With GGA-PBEsol, we obtain for Ga on Al's site in zinc-blende AlP (F-43m) (neutral) an onsite force constant Φii of the gallium atom along any direction of 9.9 eV/Å².
Calculations on zincblende gallium phosphide (F-43m, No. 216) with r²SCAN yield an onsite force constant Φii of the gallium atom along any direction of 10.9 eV/Å².
With r²SCAN, we obtain for a gallium-on-carbon substitution in zincblende silicon carbide (charge state -1) an onsite force constant Φii of the gallium atom along any direction of 25.2 eV/Å².
Calculations on a gallium-on-indium substitution in c-indium oxide (In site with S6 symmetry, neutral charge state) with HSE06 yield a Ga self-force constant along the softest principal axis of 9.0 eV/Å², a Ga self-force constant in the principal direction of intermediate stiffness of 13.4 eV/Å² and an on-site force constant of Ga along the stiffest direction of 13.4 eV/Å².
With HSE06, we obtain for a gallium-on-zirconium substitution in monoclinic zirconia (charge state -1) a Ga self-force constant along the softest principal axis of 9.6 eV/Å², a Ga self-force constant in the principal direction of intermediate stiffness of 11.2 eV/Å² and an on-site force constant of Ga along the stiffest direction of 15.2 eV/Å².